Computed values

| Crystal | Case | Theory | Remark | Result |
|---|---|---|---|---|
| neutral Br atom interacting with a neutral Ta atom in vacuum | lowest electronic state found, relative to the separate atoms | scalar-relativistic LDA | not checked against measurements | interaction energy (0.35 Å apart) 8718.7 eV; interaction energy (0.4 Å apart) 5939.1 eV; interaction energy (0.45 Å apart) 4182.8 eV; interaction energy (0.5 Å apart) 3003.5 eV; interaction energy (0.6 Å apart) 1570.3 eV; interaction energy (0.7 Å apart) 870.7 eV |
| neutral H atom interacting with a neutral Fe atom in vacuum | lowest electronic state found, relative to the separate atoms | scalar-relativistic MP2 | not checked against measurements | interaction energy (0.25 Å apart) 393.5 eV; interaction energy (0.3 Å apart) 258.5 eV; interaction energy (0.35 Å apart) 174.1 eV; interaction energy (0.4 Å apart) 120.0 eV; interaction energy (0.45 Å apart) 84.61 eV; interaction energy (0.5 Å apart) 60.85 eV |